Compound	Space group	Method	Result
PPd8Te2	C2/m	r²SCAN	average QTAIM atomic volume of Pd 16.3 Å³; average QTAIM atomic volume of P 12.3 Å³; average QTAIM atomic volume of Te 19.6 Å³
CoTiI6	C2/m	r²SCAN+U+rVV10	average QTAIM atomic volume of Co 12.5 Å³; average QTAIM atomic volume of Ti 10.3 Å³; average QTAIM atomic volume of I 43.6 Å³
Y3Co4Al12	P63/mmc	r²SCAN	average QTAIM atomic volume of Y 15.3 Å³; average QTAIM atomic volume of Co 26.9 Å³; average QTAIM atomic volume of Al 11.9 Å³
Zr4GaC2P	P-6m2	r²SCAN	average QTAIM atomic volume of Zr 13.3 Å³; average QTAIM atomic volume of Ga 25.7 Å³; average QTAIM atomic volume of C 15.3 Å³; average QTAIM atomic volume of P 21.8 Å³
Cm2PoS2	P-3m1	r²SCAN+rVV10	average Bader volume of Cm 21.0 Å³; average QTAIM atomic volume of Po 44.0 Å³; average QTAIM atomic volume of S 27.9 Å³
Ag5SbZn	P4/mmm	r²SCAN	average QTAIM atomic volume of Ag 18.7 Å³; average QTAIM atomic volume of Zn 13.9 Å³; average QTAIM atomic volume of Sb 27.3 Å³
Ce3CuS7Si	P63	r²SCAN	average QTAIM atomic volume of Ce 20.0 Å³; average QTAIM atomic volume of Cu 13.0 Å³; average QTAIM atomic volume of Si 5.4 Å³; average QTAIM atomic volume of S 26.6 Å³
Cl4HgMn	R-3m	r²SCAN+U+rVV10	average QTAIM atomic volume of Hg 19.0 Å³; average QTAIM atomic volume of Mn 11.6 Å³; average QTAIM atomic volume of Cl 28.5 Å³
Ag5Ba6Sn	Immm	r²SCAN	average QTAIM atomic volume of Ba 30.3 Å³; average QTAIM atomic volume of Ag 38.1 Å³; average QTAIM atomic volume of Sn 46.7 Å³
Na2HgIn2Br6	C2/m	r²SCAN+rVV10	average QTAIM atomic volume of Na 10.0 Å³; average QTAIM atomic volume of Hg 42.7 Å³; average QTAIM atomic volume of In 23.3 Å³; average QTAIM atomic volume of Br 40.8 Å³
IrLaSn2	Cmcm	r²SCAN	average QTAIM atomic volume of La 22.9 Å³; average QTAIM atomic volume of Ir 25.1 Å³; average QTAIM atomic volume of Sn 23.6 Å³
B2Co5Sc2W	P4/mbm	r²SCAN	average QTAIM atomic volume of Sc 9.6 Å³; average QTAIM atomic volume of W 16.1 Å³; average QTAIM atomic volume of Co 12.6 Å³; average QTAIM atomic volume of B 8.5 Å³
BTaTi	Cmcm	r²SCAN	average QTAIM atomic volume of Ti 13.1 Å³; average QTAIM atomic volume of Ta 17.0 Å³; average QTAIM atomic volume of B 9.8 Å³
Br2CeCl4Cs2	I4/mmm	r²SCAN+rVV10	average QTAIM atomic volume of Cs 38.1 Å³; average QTAIM atomic volume of Ce 17.6 Å³; average QTAIM atomic volume of Br 38.3 Å³; average QTAIM atomic volume of Cl 33.4 Å³
Mg2Ir5ZnB2	P4/mbm	r²SCAN	average QTAIM atomic volume of Mg 5.1 Å³; average QTAIM atomic volume of Ir 19.2 Å³; average QTAIM atomic volume of Zn 10.0 Å³; average QTAIM atomic volume of B 6.2 Å³
Ba2GaPd3	Cmcm	r²SCAN	average QTAIM atomic volume of Ba 28.6 Å³; average QTAIM atomic volume of Pd 27.7 Å³; average QTAIM atomic volume of Ga 17.4 Å³
CrHfSi	Pnma	r²SCAN	average QTAIM atomic volume of Hf 14.4 Å³; average QTAIM atomic volume of Cr 13.1 Å³; average QTAIM atomic volume of Si 19.9 Å³
C14H12F3NO4	P-1	r²SCAN+rVV10	average QTAIM atomic volume of C 8.6 Å³; average QTAIM atomic volume of H 6.4 Å³; average QTAIM atomic volume of O 14.5 Å³; average QTAIM atomic volume of N 15.9 Å³; average QTAIM atomic volume of F 15.2 Å³
Ba6Br2I3Rh	C2/m	r²SCAN+rVV10	average QTAIM atomic volume of Ba 31.8 Å³; average QTAIM atomic volume of Rh 49.8 Å³; average QTAIM atomic volume of I 53.2 Å³; average QTAIM atomic volume of Br 40.6 Å³
Ag2CsF6Ga	R-3	r²SCAN	average QTAIM atomic volume of Cs 34.7 Å³; average QTAIM atomic volume of Ag 21.3 Å³; average QTAIM atomic volume of Ga 6.5 Å³; average QTAIM atomic volume of F 14.4 Å³
Hf4Ni2Ga5	P2/m	r²SCAN	average QTAIM atomic volume of Hf 14.6 Å³; average QTAIM atomic volume of Ni 15.5 Å³; average QTAIM atomic volume of Ga 19.1 Å³
LuCmTe3	Cmcm	r²SCAN+rVV10	average QTAIM atomic volume of Lu 15.6 Å³; average Bader volume of Cm 22.1 Å³; average QTAIM atomic volume of Te 39.7 Å³
CaGa4Ir2Ni	R-3m	r²SCAN	average QTAIM atomic volume of Ca 14.5 Å³; average QTAIM atomic volume of Ni 11.3 Å³; average QTAIM atomic volume of Ir 23.4 Å³; average QTAIM atomic volume of Ga 15.0 Å³
Y2Ga3Ge2	C2/m	r²SCAN	average QTAIM atomic volume of Y 16.1 Å³; average QTAIM atomic volume of Ga 20.1 Å³; average QTAIM atomic volume of Ge 23.9 Å³